Calculated properties

1. SiC(111)B [F-43m]/BP(111)A [F-43m] heterojunction, fit 3: r2SCAN+rVV10 with dielectric-dependent hybrid r2SCAN band edges (remark: not checked against measurements) valence offset (film less substrate) -1.97 eV, conduction offset (film less substrate) -1.37 eV
2. AuIn2–4H-SiC(0001) interface: DFT-r2SCAN interface energy 1.99 J/m²
3. Cu2As–InAlP2(110) interface: DFT-r2SCAN interface energy 0.53 J/m²
4. K(110)/WB(110) (α-MoB structure) interface: r2SCAN+rVV10 work of separation 1.19 J/m², work of adhesion (at most twice the metal's surface energy) 0.26 J/m², contact angle 0 degrees, spacing 2.50 Å
5. VNi2–InGaAs2(001) interface: DFT-r2SCAN interface energy 0.75 J/m²
6. P4/mmm BaNb4O6(001) on P63/mmc InSe(0001): r2SCAN+rVV10 (remark: this method failed a lab check: work of separation) work of separation 0.61 J/m²
7. junction between Ga0.4375In0.5625P and Ga0.4375Al0.5625As, (001) orientation, at the in-plane lattice constant of AlP0.625Sb0.375: HSE06 with spin–orbit coupling electron barrier from the first layer into the second 0.267 eV, hole barrier from the first layer into the second -0.157 eV, calculated first layer's gap 1.737 eV, calculated second layer's gap 1.847 eV
8. Nb(100) [Im-3m] with a Zr3GeO8(001) [I-42m] overlayer: r2SCAN+rVV10 (remark: an idealized interface; this method failed its lab check) inverse interface capacitance with frozen ions -0.8 m²/F, added equivalent oxide thickness with frozen ions -0.3 Å
9. Cm InGa3N4(010) [wurtzite (11-20)] on P21/m HfSe3(10-1): r2SCAN+rVV10 with HSE06 band edges valence offset (film less substrate) -1.23 eV, conduction offset (film less substrate) 0.13 eV
10. TaAs2(10-1) [C2/m] contact to Lu2SiO5(20-1) [C2/c]: r2SCAN+rVV10 with HSE06 band edges (remark: this method failed a lab check: a barrier's change between two metals on one substrate) electron barrier 3.49 eV, hole barrier 3.02 eV
11. Sb2Te3(0001) [R-3m] with a GaSb(111)A [F-43m] overlayer: r2SCAN+rVV10 work of separation 0.45 J/m², shortest distance across 2.89 Å, interface dipole -0.05 eV
12. Ni2Si(001) [Pnma] with a VNi3(001) [I4/mmm] overlayer: r2SCAN+rVV10 work of separation 4.72 J/m², shortest distance across 2.29 Å, contact potential 0.24 eV
13. Cmcm Fe3Al2Si4(010) on R-3c InBO3(10-14): r2SCAN+rVV10 with HSE06 band edges (remark: this method failed a lab check: a barrier's change between two metals on one substrate) electron barrier 1.32 eV, hole barrier 3.44 eV
14. junction between AlSb and Al0.0625In0.9375As, (001) orientation, at the in-plane lattice constant of GaSb: HSE06 with spin–orbit coupling electron barrier from the first layer into the second -1.316 eV, hole barrier from the first layer into the second 0.219 eV, calculated first layer's gap 1.456 eV, calculated second layer's gap 0.359 eV
15. ErAu–Ga2AsSb(001) interface: r2SCAN with HSE06 band edges (remark: this method failed its lab check; 4f levels left out) electron barrier -0.12 eV, hole barrier 0.53 eV
16. Al(111)/B-ended MgB2(10−14) (aluminium diboride structure) interface: r2SCAN+rVV10 work of separation 1.56 J/m², work of adhesion (at most twice the metal's surface energy) 1.56 J/m², contact angle 59 degrees, spacing 1.38 Å